The band of the N-C stretch of CH3 bonded to N (mixed with the C-C stretch of CH3 bonded to C; 2 modes per cell) at the reacting site after the step O-H* + O-Hf(NEtMe)3* → (O)2Hf(NEtMe)2* + HNEtMe (earlier: Hf(NEtMe)4 binds at O-H and loses NEtMe as HNEtMe) on amorphous SiO2 surface model (OH coverage = 4.1 nm⁻²) (1.5 nm² cell) was studied in DFT-PBEsol (remark: not checked against measurements; one small patch, and a learned potential made the glass; the product may have lower forms), where its I_IR per cell (E ⊥ surface) equals 150 km/mol.

Within DFT-PBEsol, the band of the bend of SiH bonded to Ge and two Si (2 modes per cell) at the reacting site after the step SiH3CH3(g) → SiH2CH3* + H* (at the two atoms of one dimer (bare Si and bare Ge)) on bare silicon (001) surface with a 2×1 reconstruction (2.4 nm² cell) (remark: not checked against measurements; the product may have lower forms; rough, from few k-points) is found to have a sum of the two in-plane components of the infrared intensity per cell of 490 km/mol.